Calculated properties

HSE06 + SOC gives n-type conduction in SiNF (Pmn21) a S (900 K, doping 1e+18 cm⁻³) of -685 μV/K, a S (900 K, doping 1e+19 cm⁻³) of -487 μV/K, a S (900 K, doping 1e+20 cm⁻³) of -289 μV/K and a S (900 K, doping 1e+21 cm⁻³) of -92 μV/K.

HSE06 + SOC predicts that electrons in Ca6PtO8 (Fm-3m) has a S (900 K, doping 1e+18 cm⁻³) of -693 μV/K, a S (900 K, doping 1e+19 cm⁻³) of -494 μV/K, a S (900 K, doping 1e+20 cm⁻³) of -298 μV/K and a S (900 K, doping 1e+21 cm⁻³) of -119 μV/K.

HSE06 + SOC gives n-type conduction in LiHgPO4 (P-421m) a S (900 K, doping 1e+18 cm⁻³) of -535 μV/K, a S (900 K, doping 1e+19 cm⁻³) of -338 μV/K and a S (900 K, doping 1e+20 cm⁻³) of -157 μV/K.

r2SCAN + SOC gives hole transport in Zn5TeSe4 (R3m) (remark: The undoped crystal's own electrons and holes change the coefficient by 10 μV/K or more up to 10¹⁸ per cm³ at 900 K, and the second set's often at heavier doping and lower temperature too. Those values hang on the gap, and on giving electrons and holes the same relaxation time. r2SCAN usually makes a gap too narrow. HSE06 gives these bands a gap of 1.17 eV) a S (900 K, doping 1e+18 cm⁻³) of 395 μV/K, a S (900 K, doping 1e+19 cm⁻³) of 301 μV/K and a S (900 K, doping 1e+20 cm⁻³) of 119 μV/K.

r2SCAN + SOC predicts that electrons in GeSb2Te4 (R3m) (remark: The undoped crystal's own electrons and holes change the coefficient by 10 μV/K or more up to 10¹⁹ per cm³ at 300 K, up to 10²⁰ at 600 K and up to 10²⁰ at 900 K, and the second set's often at heavier doping and lower temperature too. Those values, of which some even have their sign reversed, hang on the overlap, and on giving electrons and holes the same relaxation time. r2SCAN can close a real gap. HSE06 gives these bands no gap) has a S (900 K, doping 1e+18 cm⁻³) of 24 μV/K, a S (900 K, doping 1e+19 cm⁻³) of 14 μV/K, a S (900 K, doping 1e+20 cm⁻³) of -83 μV/K and a S (900 K, doping 1e+21 cm⁻³) of -121 μV/K.

HSE06 + SOC predicts that n-type conduction in MgZn2F6 (P-31m) has a S (900 K, doping 1e+18 cm⁻³) of -547 μV/K, a S (900 K, doping 1e+19 cm⁻³) of -351 μV/K and a S (900 K, doping 1e+20 cm⁻³) of -166 μV/K.

HSE06 + SOC gives hole transport in SrGa2Sb2O7 (R32) a S (900 K, doping 1e+18 cm⁻³) of 773 μV/K, a S (900 K, doping 1e+19 cm⁻³) of 574 μV/K, a S (900 K, doping 1e+20 cm⁻³) of 379 μV/K and a S (900 K, doping 1e+21 cm⁻³) of 199 μV/K.

HSE06 + SOC gives hole transport in Cu2GaAlO4 (P-3m1) a S (900 K, doping 1e+18 cm⁻³) of 894 μV/K, a S (900 K, doping 1e+19 cm⁻³) of 696 μV/K, a S (900 K, doping 1e+20 cm⁻³) of 498 μV/K and a S (900 K, doping 1e+21 cm⁻³) of 297 μV/K.

r2SCAN + SOC predicts that n-type conduction in BiSbTe3 (P21/m) (remark: The undoped crystal's own electrons and holes change the coefficient by 10 μV/K or more up to 10¹⁸ per cm³ at 300 K, up to 10¹⁹ at 600 K and up to 10²⁰ at 900 K, and the second set's often at heavier doping and lower temperature too. Those values hang on the gap, and on giving electrons and holes the same relaxation time. r2SCAN usually makes a gap too narrow. HSE06 gives these bands a gap of 0.33 eV) has a S (900 K, doping 1e+18 cm⁻³) of -24 μV/K, a S (900 K, doping 1e+19 cm⁻³) of -41 μV/K, a S (900 K, doping 1e+20 cm⁻³) of -135 μV/K and a S (900 K, doping 1e+21 cm⁻³) of -60 μV/K.

DFT-HSE06 gives n-type conduction in Li3DySb2 (P-3m1) a S (900 K, doping 1e+18 cm⁻³) of -16 μV/K, a S (900 K, doping 1e+19 cm⁻³) of -56 μV/K, a S (900 K, doping 1e+20 cm⁻³) of -201 μV/K and a S (900 K, doping 1e+21 cm⁻³) of -107 μV/K.

HSE06 + SOC predicts that n-type conduction in Ba4SeS3 (Cmmm) has a S (900 K, doping 1e+18 cm⁻³) of -642 μV/K, a S (900 K, doping 1e+19 cm⁻³) of -444 μV/K, a S (900 K, doping 1e+20 cm⁻³) of -250 μV/K and a S (900 K, doping 1e+21 cm⁻³) of -92 μV/K.

r2SCAN + SOC predicts that hole transport in HgBeS2 (Pna21) has a S (900 K, doping 1e+18 cm⁻³) of 726 μV/K, a S (900 K, doping 1e+19 cm⁻³) of 528 μV/K, a S (900 K, doping 1e+20 cm⁻³) of 333 μV/K and a S (900 K, doping 1e+21 cm⁻³) of 157 μV/K.

r2SCAN + SOC gives electrons in hexagonal Y2O2S (P-3m1) a S (900 K, doping 1e+18 cm⁻³) of -656 μV/K, a S (900 K, doping 1e+19 cm⁻³) of -458 μV/K, a S (900 K, doping 1e+20 cm⁻³) of -265 μV/K and a S (900 K, doping 1e+21 cm⁻³) of -111 μV/K.

r2SCAN + SOC gives holes in BaCaMgAsP (Cmc21) (remark: The undoped crystal's own electrons and holes change the coefficient by 10 μV/K or more up to 10¹⁸ per cm³ at 900 K, and the second set's often at heavier doping and lower temperature too. Those values hang on the gap, and on giving electrons and holes the same relaxation time. r2SCAN usually makes a gap too narrow. HSE06 gives these bands a gap of 1.29 eV) a S (900 K, doping 1e+18 cm⁻³) of 594 μV/K, a S (900 K, doping 1e+19 cm⁻³) of 421 μV/K, a S (900 K, doping 1e+20 cm⁻³) of 234 μV/K and a S (900 K, doping 1e+21 cm⁻³) of 90 μV/K.

r2SCAN + SOC predicts that hole transport in LuVO4 (Cmcm) has a S (900 K, doping 1e+18 cm⁻³) of 835 μV/K, a S (900 K, doping 1e+19 cm⁻³) of 637 μV/K, a S (900 K, doping 1e+20 cm⁻³) of 438 μV/K and a S (900 K, doping 1e+21 cm⁻³) of 240 μV/K.

HSE06 + SOC gives hole transport in RbNaLi6Si2O8 (C2/m) (remark: The holes are so heavy that they may hop rather than move in bands, which the calculation assumes) a S (900 K, doping 1e+18 cm⁻³) of 814 μV/K, a S (900 K, doping 1e+19 cm⁻³) of 616 μV/K, a S (900 K, doping 1e+20 cm⁻³) of 417 μV/K and a S (900 K, doping 1e+21 cm⁻³) of 220 μV/K.

HSE06 + SOC gives hole transport in pyrochlore AgSbO3 (remark: The holes are so heavy that they may hop rather than move in bands, which the calculation assumes) a S (900 K, doping 1e+18 cm⁻³) of 915 μV/K, a S (900 K, doping 1e+19 cm⁻³) of 717 μV/K, a S (900 K, doping 1e+20 cm⁻³) of 518 μV/K and a S (900 K, doping 1e+21 cm⁻³) of 321 μV/K.

DFT-HSE06 predicts that hole transport in KPrPdO3 (C2/m) has a S (900 K, doping 1e+18 cm⁻³) of 823 μV/K, a S (900 K, doping 1e+19 cm⁻³) of 625 μV/K, a S (900 K, doping 1e+20 cm⁻³) of 426 μV/K and a S (900 K, doping 1e+21 cm⁻³) of 227 μV/K.

r2SCAN + SOC predicts that hole transport in Ag2InBS4 (I-4) has a S (900 K, doping 1e+18 cm⁻³) of 766 μV/K, a S (900 K, doping 1e+19 cm⁻³) of 568 μV/K, a S (900 K, doping 1e+20 cm⁻³) of 371 μV/K and a S (900 K, doping 1e+21 cm⁻³) of 183 μV/K.

r2SCAN + SOC gives n-type conduction in In3AsP2 (Cc) a S (900 K, doping 1e+18 cm⁻³) of -287 μV/K and a S (900 K, doping 1e+19 cm⁻³) of -132 μV/K.

HSE06 + SOC predicts that n-type conduction in monazite-type BiPO4 (P21/c) has a S (900 K, doping 1e+18 cm⁻³) of -739 μV/K, a S (900 K, doping 1e+19 cm⁻³) of -541 μV/K, a S (900 K, doping 1e+20 cm⁻³) of -344 μV/K and a S (900 K, doping 1e+21 cm⁻³) of -156 μV/K.

r2SCAN + SOC predicts that n-type conduction in Li2Sb (P-62c) (remark: The undoped crystal's own electrons and holes change the coefficient by 10 μV/K or more up to 10²¹ per cm³ at 300 K, up to 10²⁰ at 600 K and up to 10²⁰ at 900 K, and the second set's often at heavier doping and lower temperature too. Those values, of which some even have their sign reversed, hang on the overlap, and on giving electrons and holes the same relaxation time. r2SCAN can close a real gap. HSE06 gives these bands no gap) has a S (900 K, doping 1e+18 cm⁻³) of -11 μV/K, a S (900 K, doping 1e+19 cm⁻³) of -12 μV/K, a S (900 K, doping 1e+20 cm⁻³) of -13 μV/K and a S (900 K, doping 1e+21 cm⁻³) of -38 μV/K.

HSE06 + SOC predicts that hole transport in Y2Ti4O11 (C2/c) (remark: The holes are so heavy that they may hop rather than move in bands, which the calculation assumes) has a S (900 K, doping 1e+18 cm⁻³) of 850 μV/K, a S (900 K, doping 1e+19 cm⁻³) of 652 μV/K, a S (900 K, doping 1e+20 cm⁻³) of 454 μV/K and a S (900 K, doping 1e+21 cm⁻³) of 258 μV/K.

r2SCAN + SOC gives n-type conduction in Ba5Zn2(BO3)4F2 (C2/c) a S (900 K, doping 1e+18 cm⁻³) of -566 μV/K, a S (900 K, doping 1e+19 cm⁻³) of -369 μV/K and a S (900 K, doping 1e+20 cm⁻³) of -180 μV/K.